## Cu2SiSe3 in Cc
derived from DFT (r²SCAN) results
r2SCAN mean-field band gap underlying one-shot GW: 0.68 eV

## PbMgO3 in R3c
the RPA on formation and cohesion (on r²SCAN's orbitals) results
random-phase-approximation (RPA) formation energy: -1.81 eV atom⁻¹
RPA cohesive energy: 4.16 eV atom⁻¹

## GaAuFe2Te4 in I-42m
HSE06 fit to orders, Monte Carlo results
remark: classical, and 321 K with the quantum factor
T_N (HSE06, fit to magnetic configurations): 214 K

## Zn9Mg2Th3 in Immm
r²SCAN results
V/N: 19.5 A^3/atom

## In4Te3 in Pnnm
r²SCAN+rVV10 results
density: 6.22 g/cc
energy relative to competing phases: -1 meV per atom
atomisation energy per atom: 2.96 eV atom⁻¹

## NaAg4F5 in I4/m
r²SCAN+rVV10 results
modulus of elasticity in shear: 16 GPa
tensile modulus: 45 GPa

## CaCu2S2 in P-3m1
r²SCAN results
total magnetic moment per atom: 0.00 μ_B/atom

## GaSiO3 in P-31m
r²SCAN+rVV10 results
density: 4.27 g/cc
energy relative to competing phases: 43 meV per atom
atomisation energy per atom: 5.79 eV atom⁻¹

## Co9S8 in Fm-3m
r²SCAN results
density: 5.68 g/cc
energy relative to competing phases: 50 meV per atom
atomisation energy per atom: 4.32 eV atom⁻¹
electronic DOS g(EF): 0.30 per eV per atom
expt.: density = 5.321 g/cm³ (pycnometry), cohesive energy = 4.23 eV per atom

## PbNi6Y12(110) in Im-3, another cut
r²SCAN results
surface formation energy: 1.15 J/m²

## Re2ZnO8 in P-3m1
rev-vdW-DF2 results
exfoliation energy: 20.5 meV Å⁻²
ionisation energy of a free-standing layer: 8.98 eV
isolated-layer net areal moment density m/A: 0 μB per nm²
computed monolayer Eg,dir − Eg: 0.02 eV
computed Eg(monolayer) − Eg(bulk): 0.18 eV

## lacroixite (NaAlPO4F)
r²SCAN+rVV10 results
formation energy from the elements: -2.99 eV atom⁻¹